Calculated properties

HISS run on Ru2WTa3 (101) surface (P4/mmm), 9.0 Å thin film (remark: doubtful: it includes the strain energy of another functional's geometry) finished: surface energy per unit area = 3.6 J/m2
DFT-PBEsol run on SnCdPb6S8 (P2/m), neutral vacant sulfur site (Va_S) (next to 1 Cd and 5 Pb), 32-site supercell finished: theoretical ε(lowest unoccupied) − ε(highest occupied) = 0.000 eV